First-principles data

r²SCAN+rVV10 predicts that IrCl6F2 in P21/c, #14 has a centre-to-centre layer separation in the crystal of 4.33 angstrom and a shortest interatomic distance between layers of 3.09 angstrom.
r²SCAN+rVV10 predicts that AgNb2Se4S2 in C2/m, #12 has a centre-to-centre layer separation in the crystal of 6.06 angstrom and a shortest interatomic distance between layers of 3.57 angstrom.
r²SCAN+rVV10 predicts that Sb2AsSe in Cm, #8 has a centre-to-centre layer separation in the crystal of 5.96 angstrom and a shortest interatomic distance between layers of 3.36 angstrom.
r²SCAN+rVV10 gives AuZrF6 in P-1, #2 a centre-to-centre layer separation in the crystal of 3.96 angstrom and a shortest interatomic distance between layers of 2.66 angstrom.
r²SCAN+rVV10 predicts that Nb2RhSe6 in C2/m, #12 has a centre-to-centre layer separation in the crystal of 6.26 angstrom and a shortest interatomic distance between layers of 3.49 angstrom.
r²SCAN+rVV10 gives AgNb2PS10 in C2/c, #15 a centre-to-centre layer separation in the crystal of 12.03 angstrom and a shortest interatomic distance between layers of 3.24 angstrom.
r²SCAN+rVV10 gives PdSeO3 in C2/m a centre-to-centre layer separation in the crystal of 6.23 angstrom and a shortest interatomic distance between layers of 3.07 angstrom.
r²SCAN+rVV10 predicts that NbMoSe5 in P21/m, #11 has a centre-to-centre layer separation in the crystal of 8.66 angstrom and a shortest interatomic distance between layers of 3.48 angstrom.